Computed values

Task: estimate the rev-vdW-DF2 result for ZrTa2Nb3N6 [Pm].
Answer: density of states within about 0.4 eV of the Fermi level 0.273 states/eV per atom

Q: What does MACE-MPA-0 (machine-learned potential) give for Cr2SbTe [No. 187]?
A: The volume is 22.4 Å³/atom.

Task: estimate the r2SCAN result for C15 HfZn2 [Fd-3m].
Answer: density of states within about 0.4 eV of the Fermi level 0.872 states/eV per atom

Q: What does HSE06@PBE give for a (100) slab of matlockite PbFCl (t_film = 8.0 Å)?
A: The electron affinity is 2.50 eV.

Q: What does rev-vdW-DF2 give for an ultrathin sheet of MoSeTe [No. 164] (layer count 3) (remark: doubtful)?
A: The electron affinity is 3.90 eV.

Q: What does PBE give for a (001) slab of rocksalt scandium monobismuthide [No. 225] (t_film = 15.0 Å) (remark: doubtful: it includes the strain energy of another functional's geometry)?
A: The surface energy is 0.44 J/m2.

Task: estimate the WC result for a neutral indium-site vacancy (site 2 of 3) in In3GaO6 [No. 146] (cell size N_atoms = 40).
Answer: net spin moment of the cell 3 μB and largest spin moment on one atom 0.504 μB

Q: What does PBEsol give for a (010) slab of Ga2AlPAs2 [No. 44] (t_film = 11.9 Å)?
A: The surface energy is 0.67 J/m2.

Q: What does MACE-MPA-0 (machine-learned potential) give for Ga6AlInO12 [No. 1]?
A: The formation energy is -2.08 eV/atom.

Task: estimate the PBE result for BaSr3Si8 [No. 155].
Answer: shear modulus (Hill average) 32.33 GPa, Young's modulus (Hill average) 81.53 GPa, highest zone-centre vibration of the computed cell 391.3 cm⁻¹, energy of mixing from BaSi2 and SrSi2 in the P4332 structure 1.535 meV/atom, Poisson's ratio (Hill average) 0.261 and longitudinal speed of sound in a polycrystal 5.271 km/s

Task: estimate the PBEsol result for a neutral Zn vacancy (site 1 of 3) in MgZn2O3 [Pmm2] (24-atom cell).
Answer: net spin moment of the cell 1.989 μB and largest spin moment on one atom 0.311 μB

Q: What does PBE+D3(BJ) give for a neutral gallium-site vacancy (site 3 of 6) in Ga6P5As [No. 8] (cell size N_atoms = 36) (remark: doubtful: the moment doesn't fit the electron count, so bands are partly filled on this k-mesh)?
A: The net spin moment of the cell is 0.530 μB and the largest spin moment on one atom is 0.052 μB.